Computed values

low-density amorphous structure of InGaZnO₄ at 4.75 grams per cubic centimetre, O atom (bonded to 2 In, 1 Ga and 1 Zn; 3.23 Å from the defect) at an O vacancy (charge 0; the missing O was bonded to 2 Ga and 1 Zn; nearest metals Ga at 2.1 Å, Ga at 2.4 Å, Zn at 2.6 Å, In at 3.6 Å and In at 3.6 Å) / HSE06 on r²SCAN geometries (remark: such values missed their lab check; a learned potential made the glass) / ¹⁷O quadrupolar coupling constant C_Q -2.69 MHz
gaseous SiCl2(NEtMe), name: dichloro(ethylmethylamido)silicon / ωB97M-V//ωB97X-D3(BJ) (remark: not checked against measurements) / ionization energy without geometry relaxation 7.63 eV / adiabatic IP 6.49 eV / vertical electron affinity EA_v 1.21 eV / EA_adiab 2.39 eV / anion VDE 3.34 eV